{"compound": "Nb-Ni compound NbNi₃", "space_group": "Pmmn", "system": "-1% uniaxial strain along [010]", "method": "r²SCAN", "density of electronic states g(E) within roughly 0.2 eV on either side of the Fermi level [states/eV per atom]": 0.616, "total energy per atom referenced to zero strain [meV/atom]": 1.168, "uniaxial stress σ (positive in tension) [GPa]": -3.177}
{"compound": "Co-Cu-Au compound CoCuAu₈", "space_group": "Cmmm", "method": "HSEsol", "remark": "not the ground state; doubtful", "density of electronic states g(E) within roughly 0.2 eV on either side of the Fermi level [states/eV per atom]": 0.238}
{"compound": "Mn₄S₃Se", "space_group": "Cm", "method": "LDA", "remark": "not the ground state", "density of electronic states g(E) within roughly 0.2 eV on either side of the Fermi level [states/eV per atom]": 0.651, "spin polarisation near the Fermi level [%]": -40.75, "largest on-site spin moment [μ_B]": 4.221}
{"compound": "palladium platinum hydride PdPtH₆", "space_group": "R-3", "system": "+1.6% biaxial strain in the (10-10) plane, other dimensions held", "method": "TM", "density of electronic states g(E) within roughly 0.2 eV on either side of the Fermi level [states/eV per atom]": 0.145, "total energy per atom referenced to zero strain [meV/atom]": 1.038, "mean biaxial stress (tension positive) [GPa]": 2.004}
{"compound": "InB₃P₃Sb", "space_group": "P3m1", "method": "HSE06", "density of electronic states g(E) within roughly 0.2 eV on either side of the Fermi level [states/eV per atom]": 0.120, "G_VRH [GPa]": 68.82, "isotropic Young's modulus in the Voigt–Reuss–Hill (VRH) scheme [GPa]": 170.5, "C11 [GPa]": 182.7, "C12 [GPa]": 75.98, "C13 [GPa]": 38.89}
{"compound": "In-Sc-Os compound In₃Sc₂Os", "space_group": "P4/mmm", "method": "PBEsol", "density of electronic states g(E) within roughly 0.2 eV on either side of the Fermi level [states/eV per atom]": 0.518}
{"compound": "calcium rhodium silicide CaRhSi₃", "space_group": "I4mm", "system": "on the lattice of CaRhGe3", "method": "LDA", "density of electronic states g(E) within roughly 0.2 eV on either side of the Fermi level [states/eV per atom]": 0.385}
{"compound": "barium titanium arsenide BaTiAs₂", "space_group": "P6₃/mmc", "system": "+1.2% biaxial strain in the (0001) plane", "method": "LDA (VWN)", "density of electronic states g(E) within roughly 0.2 eV on either side of the Fermi level [states/eV per atom]": 0.323}
{"compound": "hafnium niobium tungsten carbide HfNbWC₂", "space_group": "R3m", "method": "HSEsol", "density of electronic states g(E) within roughly 0.2 eV on either side of the Fermi level [states/eV per atom]": 0.217}
{"compound": "scandium silver aluminum germanide Sc₃AgAl₃Ge₂", "space_group": "P-62m", "method": "LDA", "density of electronic states g(E) within roughly 0.2 eV on either side of the Fermi level [states/eV per atom]": 0.543}
{"compound": "Hf-Ti-Mn-Ni compound HfTiMnNi", "space_group": "P4mm", "method": "OFR2", "density of electronic states g(E) within roughly 0.2 eV on either side of the Fermi level [states/eV per atom]": 0.690, "average Fermi velocity [10⁵ m/s]": 3.377}
{"compound": "Zr-Au-Zn-Sn compound ZrAuZnSn", "space_group": "Pmmm", "method": "LDA+SOC", "density of electronic states g(E) within roughly 0.2 eV on either side of the Fermi level [states/eV per atom]": 0.363, "average Fermi velocity [10⁵ m/s]": 6.040}
{"compound": "Mo-Ru-Ni compound Mo₂RuNi", "space_group": "Pmmm", "method": "r²SCAN", "density of electronic states g(E) within roughly 0.2 eV on either side of the Fermi level [states/eV per atom]": 0.881, "average Fermi velocity [10⁵ m/s]": 3.695, "directionally averaged bare plasma frequency [eV]": 6.100, "product of resistivity and electron mean free path, averaged over directions [10⁻¹⁶ Ω m²]": 7.537}
{"compound": "IrAgCu6", "space_group": "P4/mmm", "method": "MS-B86bl", "density of electronic states g(E) within roughly 0.2 eV on either side of the Fermi level [states/eV per atom]": 0.529}
{"compound": "Ta-Ru compound Ta₅Ru₃", "space_group": "Cmmm", "method": "optB88-vdW", "density of electronic states g(E) within roughly 0.2 eV on either side of the Fermi level [states/eV per atom]": 0.664}
{"compound": "NbIrCo", "space_group": "P63/mmc", "system": "at 4 GPa", "method": "PBEsol", "density of electronic states g(E) within roughly 0.2 eV on either side of the Fermi level [states/eV per atom]": 0.758}
{"compound": "Mo-Pt compound MoPt₃", "space_group": "Pmmm", "method": "r²SCAN", "density of electronic states g(E) within roughly 0.2 eV on either side of the Fermi level [states/eV per atom]": 0.683, "average Fermi velocity [10⁵ m/s]": 5.614, "directionally averaged bare plasma frequency [eV]": 6.674, "product of resistivity and electron mean free path, averaged over directions [10⁻¹⁶ Ω m²]": 7.255}
{"compound": "Mo-Ru compound MoRu₂", "space_group": "I4/mmm", "method": "PBEsol", "density of electronic states g(E) within roughly 0.2 eV on either side of the Fermi level [states/eV per atom]": 1.258, "average Fermi velocity [10⁵ m/s]": 4.435, "directionally averaged bare plasma frequency [eV]": 7.929, "ħω_p,ab [eV]": 8.352, "Drude plasma energy ħω_p along the c axis [eV]": 7.006, "product of resistivity and electron mean free path, averaged over directions [10⁻¹⁶ Ω m²]": 4.335}
{"compound": "Ta2CSi", "space_group": "Pmc21", "method": "r2SCAN+D3(BJ)", "density of electronic states g(E) within roughly 0.2 eV on either side of the Fermi level [states/eV per atom]": 0.279}
{"compound": "Ca-Pd-Cd compound Ca₂Pd₂Cd", "space_group": "Immm", "method": "HISS", "density of electronic states g(E) within roughly 0.2 eV on either side of the Fermi level [states/eV per atom]": 0.340}
{"compound": "Ti2Ag", "space_group": "I4/mmm", "system": "-1.5% uniaxial strain along [001], other dimensions held", "method": "HSE12s", "density of electronic states g(E) within roughly 0.2 eV on either side of the Fermi level [states/eV per atom]": 0.374, "average Fermi velocity [10⁵ m/s]": 5.202, "total energy per atom referenced to zero strain [meV/atom]": 1.782, "uniaxial stress σ (positive in tension) [GPa]": -2.156}
{"compound": "nickel copper silicide NiCu₂Si", "space_group": "I4/mmm", "method": "HSE06", "density of electronic states g(E) within roughly 0.2 eV on either side of the Fermi level [states/eV per atom]": 0.263, "average Fermi velocity [10⁵ m/s]": 9.090, "C11 [GPa]": 196.1, "C12 [GPa]": 206.3, "C13 [GPa]": 122.5, "C33 [GPa]": 229.0}
{"compound": "Zr2Cu2GaAl", "space_group": "P-6m2", "system": "on the lattice of Zr2Pt2GaAl", "method": "HSE06", "density of electronic states g(E) within roughly 0.2 eV on either side of the Fermi level [states/eV per atom]": 0.607}
{"compound": "hexagonal WN", "space_group": "P-6m2", "system": "+1% biaxial strain in the (10-10) plane", "method": "PBEsol", "density of electronic states g(E) within roughly 0.2 eV on either side of the Fermi level [states/eV per atom]": 0.508, "average Fermi velocity [10⁵ m/s]": 7.192, "total energy per atom referenced to zero strain [meV/atom]": 5.254, "mean biaxial stress (tension positive) [GPa]": 8.112}
{"compound": "zirconium vanadium gold nitride Zr₂VAuN", "space_group": "P4/mmm", "method": "WC", "density of electronic states g(E) within roughly 0.2 eV on either side of the Fermi level [states/eV per atom]": 0.764}
{"compound": "Mn-Pd-In compound MnPd₂In", "space_group": "Fm-3m", "system": "at 10 GPa", "method": "LDA (VWN)", "density of electronic states g(E) within roughly 0.2 eV on either side of the Fermi level [states/eV per atom]": 0.489, "average Fermi velocity [10⁵ m/s]": 6.535, "spin polarisation near the Fermi level [%]": -24.45, "largest on-site spin moment [μ_B]": 3.761, "expt.": "MnPd2In (cubic, Fm-3m) at ambient pressure: ordered moment 4.3 μB (for Mn, 4.2 K)"}
{"compound": "vanadium zinc carbide V₆Zn₂C", "space_group": "I4/mmm", "method": "LDA", "density of electronic states g(E) within roughly 0.2 eV on either side of the Fermi level [states/eV per atom]": 0.708}
{"compound": "Ta-Co compound Ta₂Co", "space_group": "I4/mcm", "method": "vdW-DF-cx", "density of electronic states g(E) within roughly 0.2 eV on either side of the Fermi level [states/eV per atom]": 0.834}
{"compound": "Ba2CoAuN", "space_group": "P4/mmm", "system": "at 4.5 GPa", "method": "LDA", "density of electronic states g(E) within roughly 0.2 eV on either side of the Fermi level [states/eV per atom]": 0.411}
{"compound": "Zn2NH", "space_group": "R-3m", "method": "r²SCAN", "density of electronic states g(E) within roughly 0.2 eV on either side of the Fermi level [states/eV per atom]": 0.116}
{"compound": "La-Rh-Ag compound La₂Rh₂Ag", "space_group": "P2/m", "method": "HSE06", "density of electronic states g(E) within roughly 0.2 eV on either side of the Fermi level [states/eV per atom]": 0.446, "G_VRH [GPa]": 20.34, "isotropic Young's modulus in the Voigt–Reuss–Hill (VRH) scheme [GPa]": 56.02, "Poisson's ratio νH in the Hill approximation": 0.377, "longitudinal sound speed in the polycrystalline material [km s⁻¹]": 3.531, "vt (polycrystal) [km s⁻¹]": 1.568}
{"compound": "Fr2WOCl5", "space_group": "I4mm", "system": "at 8 GPa", "method": "TASK", "density of electronic states g(E) within roughly 0.2 eV on either side of the Fermi level [states/eV per atom]": 0.367}